First-principles data

## Al (Fm-3m), F interstitial at the (111) intrinsic stacking fault, relative to its lowest site in the bulk
r²SCAN (VASP) results
remark: not checked against measurements
site energy (1.1 Å from the fault's middle, beside 3 Al): 0.189 eV
site energy (1.2 Å from the fault's middle, beside 3 Al): 0.317 eV
site energy (2.9 Å from the fault's middle, beside 4 Al): -0.013 eV
site energy (4.1 Å from the fault's middle, beside 4 Al): -0.011 eV

## anti-CdI2-type Ti2O (P-3m1)
optB88-vdW//rev-vdW-DF2 results
remark: not checked against measurements
formation energy: -1.98 eV per atom

## O dangling bond (backed by one Si) with added H near the interface of SiO2 on Si(001) (model 2), 3.8 Å into the amorphous SiO2 from interface 2
DFT (r2SCAN) results
remark: one site in one model; its depth differs with its charge; a lower structure may be missing; the same calculation in HSE06 missed its lab check
passivation reaction energy (negative if exothermic) exchanging atoms with H2 molecules (Fermi level at mid-gap of Si): -2.05 eV

## MeSH adsorbed on bare W(110), coverage 0.88 per nm², intact
vdW-DF2 results
remark: at best metastable, as a reacted form is lower in r2SCAN+rVV10
shortest bond from adsorbate S to surface W: 2.54 Å